Calculated properties

- delta-MoN (P63mc), B substituting for N (site 2 of 2), 4.17% B: DFT (PBEsol) lattice constant a 5.688 Å, lattice constant c 5.638 Å, mean distance from the doped site to its 6 nearest neighbours 2.177 Å, change in volume per atom 0.361 %
- Hf3ZrSe8 (P2/m), As substituting for Se (site 2 of 4), 1 in 16: r2SCAN+D3(BJ) lattice constant a 6.154 Å, lattice constant b 3.738 Å, lattice constant c 12.98 Å, mean distance from the doped site to its 3 nearest neighbours 2.642 Å, change in volume per atom -1.328 %
- Bi2Sb2S3Te3, sheet: DFT (PBE) lattice constant a 4.165 Å, lattice constant b 7.241 Å, mean distance to the nearest neighbour 2.804 Å, height between the outermost atoms 7.399 Å, mean distance from Sb to its 3 nearest neighbours 2.691 Å
- edgarbaileyite (Hg<sub>6</sub>O<sub>7</sub>Si<sub>2</sub>), substitutional lead impurity at the mercury site (site 2 of 2), 1 in 12: DFT (PBEsol) (remark: doubtful) lattice constant a 12.09 Å, lattice constant b 7.625 Å, mean distance from the doped site to its nearest neighbour 2.287 Å, change in volume per atom 0.391 %